methylated amorphous SiO2 as a model for SiOCH, with 2.8 Si–CH3 nm⁻² and 1.4 OH nm⁻², reaction O-H* + RuCp2 → O-Ru(C5H5)* + CpH (RuCp2 = bis(cyclopentadienyl)ruthenium) at a full inhibitor layer of butylphosphonic acid (bound by BuPO3H2 + OH* → PC4H10O3* + H2O; 0.7 per nm²), surface cell area 1.45 nm², p = 10 Pa by transition-state theory on rev-vdW-DF2//r²SCAN+rVV10 (remark: not checked against measurements; one patch of a glass that a learned potential made; the slab may have a lower form; with estimated vibrations) => log10[k(250 °C)/s⁻¹] for the adsorbed precursor state reacting -10.1